Calculated properties

## KRhTe2 in P-3m1, (10-10) surface, 10.6 Å film
DFT (r2SCAN) results
calculated band gap: 0.2 eV

## VNbO4 in I-4m2
DFT (r2SCAN) results
spin polarization near EF: 91.07 %
max. atomic spin moment ms: 1.603 μB

## KRbCdSiS4 in I222
hybrid DFT (HSE06) results
electron effective mass: 0.35 m_e

## YSbS3 in P2_1/m
hybrid DFT (HSE06) results
heat of formation: -1.3 eV per atom